We ran DFT-HSE06 on O on C's site near the interface of nitrided SiO2 on the polar faces of 4H-SiC (3.3 Å into the 4H-SiC from interface 1, the Si face, (0001), of 4H-SiC against nitrided SiO2) (remark: one site in one model; this method missed its lab check) and found that its ε(+2/+1) − E_VBM, 4H-SiC is 1.88 eV and its ε(+1/0) − E_VBM, 4H-SiC is 2.30 eV.